Simulation summary

We ran DFT-r2SCAN on trigonal Al15 Ga32 O72 Sb1 (space group P3, no. 143) and found that its volume per atom is 9.4 A^3/atom.

We ran DFT-HSE06 on tetragonal In2 Mg1 Te4 (space group I-4, no. 82) and found that its calculated E_g (direct) is 2.03 eV and its calculated fundamental gap including spin–orbit effects is 1.72 eV.

We ran DFT-r2SCAN on hexagonal Mn1 P2 W1 (space group P63/mmc, no. 194) and found that its ρ_calc is 8.94 g/cm^3, its formation energy with respect to competing phases is -22 meV atom⁻¹, its E_coh per atom is 5.01 eV per atom and its DOS(E_F) is 0.43 per eV per atom.

When tetragonal Au1 Ga1 Te2 (space group I-42d, no. 122) (non-spin-polarized) is calculated with r2SCAN+rVV10, the E_f is -0.22 eV per atom.

We ran DFT-r2SCAN on monoclinic Ni2 Te3 V1 (space group P21/m, no. 11) and found that its largest local moment is 1.32 Bohr magnetons, its net magnetization is 0.00 T and its magnitude of the spin polarization at the Fermi level is 0.00 %.

We ran the study of doping limits (r2SCAN+rVV10, against HSE06's band edges) on monoclinic Ba1 S4 Sb2 (space group P21/c, no. 14) and found that its n-type pinning energy below the CBM is 0.65 eV, its lowest Fermi level attainable by p-type doping, referenced to the VBM is 0.14 eV and its lower of the n-type and p-type doping limits is 0.14 eV.

We ran r2SCAN+rVV10 on orthorhombic Dy3 N4 Zr1 (space group Cmmm, no. 65) (remark: 4f moments left out) and found that its magnetic moment per atom is 0.00 μB per atom.

We ran DFT-r2SCAN on orthorhombic As4 Rb2 Zn5 (space group Cmcm, no. 63) and found that its elastic shear modulus is 32 GPa and its Young's modulus is 79 GPa.

When cubic Al1 In31 N32 (space group Pm-3m, no. 221) is calculated with r2SCANh, the calculated energy gap is 1.14 eV.

When hexagonal As2 Ni1 Zr2 (space group P63/mmc, no. 194) is calculated with DFT-r2SCAN, the magnetic moment per atom is 0.00 μB per atom.

We ran r2SCAN+rVV10 on monoclinic Li3 Pa1 S4 (space group P2/c, no. 13) and found that its smallest separation ΔE_min to the next band for near-edge hole states is 0.00 eV, its smallest principal effective mass of holes is 1.00 m₀, its m_h* along the heaviest direction is 8.49 m₀, its splitting between the spin-up and spin-down valence band maxima is 0.00 eV and its energy separation between the highest and second-highest valence bands at the VBM k-point is 0.16 eV.

When an interstitial O atom in triclinic Cu13 Ge2 (space group P-1, no. 2) is calculated with DFT-r2SCAN, the binding energy E_b of one inserted O atom is 0.18 eV, the change in cell volume induced by one extra oxygen atom is 13.8 Å^3 and the change in total magnetization of the cell upon insertion of one O atom is 0.00 Bohr magnetons.

When the (20-21) surface of SbTe2 (space group P-3m1) is calculated with r2SCAN+rVV10, the surface formation energy is 0.30 J/m2.

We ran r2SCANh on Al15C8SbS8 (space group P1) (no spin) and found that its E_f is -0.59 eV per atom.

We ran DD-r2SCANH with spin-orbit coupling on trigonal Ba1 Ge1 O8 P2 (space group P-3, no. 147) and found that its energy by which the lowest direct gap exceeds the band gap with the DD-r2SCANH functional is 0.37 eV.

We ran DFT-r2SCAN on B2C18O4F12 (space group P21/c) and found that its ρ_calc is 2.08 g/cm^3, its formation energy with respect to competing phases is 222 meV atom⁻¹ and its E_coh per atom is 5.85 eV per atom.

We ran DFT-r2SCAN on triclinic Bi4 Hg1 Pd6 Sr1 (space group P-1, no. 2) and found that its E_f is -0.37 eV per atom.

We ran r2SCAN+rVV10 on the (001) surface of monoclinic F8 Hf1 Pb2 (space group C2/m, no. 12) and found that its ionisation energy is 7.01 eV.

We ran DFT-r2SCAN on the (001) surface of tetragonal Ag1 Cu4 (space group P4/nmm, no. 129) and found that its electron work function is 4.37 eV.

We ran DFT-r2SCAN on NaGe2N3 (space group Cmc21) and found that its calculated energy gap is 3.07 eV.

When the (10-1) surface of monoclinic Au6 Cd1 Mg3 (space group P21/m, no. 11) is calculated with DFT-r2SCAN, the surface formation energy is 0.88 J/m2.

We ran G₀W₀@r2SCAN on monoclinic O6 Si2 Ti1 (space group C2, no. 5) and found that its calculated lowest direct G₀W₀ quasiparticle gap including SOC is 7.79 eV and its calculated minimum direct gap minus fundamental gap from G0W0 with spin-orbit coupling is 0.08 eV.

We ran DFT-r2SCAN on orthorhombic Cu1 Ir1 Li1 O4 (space group Imma, no. 74) and found that its volume per atom is 11.0 A^3/atom.

We ran DFT-r2SCAN on the (111) surface of monoclinic In5 Se1 (space group C2/m, no. 12) and found that its surface formation energy is 0.27 J/m2.

When ZrMoN (space group P4/nmm) is calculated with RPA on RPBE's orbitals, for r2SCAN+rVV10's lowest face, the surface formation energy calculated within the random-phase approximation (RPA) is 1.77 J/m2.

When K2MnF8 (space group Pnma) is calculated with DFT-HSE06, the calculated energy gap is 2.05 eV.

When Ba2ZnSi2O7 (space group C2/c) is calculated with DFT-r2SCAN, the ρ_calc is 4.72 g/cm^3, the formation energy with respect to competing phases is -18 meV atom⁻¹ and the E_coh per atom is 5.90 eV per atom. When Ba2ZnSi2O7 (C2/c) is measured, the density is 4.75 g/cm³ (Eu-doped).

When rhombohedral Hf1 N2 Sc2 (space group R-3m, no. 166) is calculated with DFT-r2SCAN, the compression modulus is 143 GPa.

We ran r2SCAN+rVV10 on the neutral Al vacancy in trigonal Al2 Cd1 Sb2 Te1 (space group P3m1, no. 156) (in the aluminum-rich limit) and found that its defect formation energy is 3.01 eV.

When the (201) surface of Sc4Sb3Se (space group Cmmm) is calculated with DFT-r2SCAN, the surface formation energy is 0.51 J/m2.

We ran a learned potential, on slabs that it relaxed and DFT didn't on orthorhombic Ge1 Se6 Si2 (space group Fdd2, no. 43) and found that its Wulff-averaged surface energy from slabs optimized by a machine learning interatomic potential without DFT relaxation is 0.40 J/m2, its area fraction of the dominant facet family in the Wulff shape (MLIP-relaxed slabs, no DFT relaxation) is 42 %, its flatness of the equilibrium crystal shape from slabs relaxed with a machine-learning potential rather than DFT is 1.32, its elongation of the Wulff construction from slabs optimized with a machine learning interatomic potential but not with DFT is 1.19 and its sphericity Ψ of the Wulff construction from slabs optimized with a machine-learned interatomic potential and not with DFT is 0.92.

When rhombohedral Nd2 Se1 Te1 (space group R3m, no. 160) is calculated with r2SCAN+rVV10 (remark: 4f levels left out), the calculated energy gap is 0.00 eV.